| Formula | Space group | Method | Theoretical band gap [eV] |
|---|---|---|---|
| CsTa(PO4)2 | #12 | r2SCAN | 3.98 |
| olivine-type Mg2SiSe4 | - | HSE06 | 3.07 |
| Ra6Ca7H26 | #12 | HSE06 | 3.46 |
| Sr4Ru3O10 | #64 | r2SCAN | 0.00 |
| cubic spinel ZnIn2O4 | - | evGW0 | 3.50 |
| Cu2BeGeS4 | #121 | HSE06 | 1.53 |
| spinel LiCrGeO4 | #74 | HSE06 | 4.51 |
| Hf2AlSi2 | P4/mbm | r2SCAN | 0.00 |
| NaBaBS3 | P21/c | G0W0 with spin-orbit coupling | 4.36 |
| K2Ti2O5 | #12 | an optimally tuned hybrid | 6.05 |
| β-K2SO4-type Ba2SiO4 | - | HSE06 | 6.42 |
| ZrGe2O6 | #136 | G0W0 with spin-orbit coupling | 5.02 |